When Al at the Ru(0001)/bilayer graphene coincidence interface (one solute atom per 0.82 nm², matched at 13:16 surface cells, rotated by 13.9°, graphene strained by -1% and -1%) is calculated with r2SCAN+rVV10 (remark: not checked against measurements; an idealized interface, with no sites tried inside the graphene), the free-surface segregation energy from a substitutional site in bulk Ru (negative if bound) (solute on the Ru fracture surface) is -1.15 eV.

We ran r²SCAN on S at the coincidence boundary between Ru (0001) and 3C-SiC (111) terminated by Si (areal solute density 1/0.76 nm⁻², commensurate 4:3 surface cells, θ = 30°, ε(SiC) = 1.4%, 1.4%) (remark: not checked against measurements; an idealized interface, with no sites tried inside the SiC; includes a transfer of charge that parted faces wouldn't have) and found that its free-surface segregation energy from a substitutional site in bulk Ru (negative if bound) (solute on the SiC fracture surface) is -4.28 eV.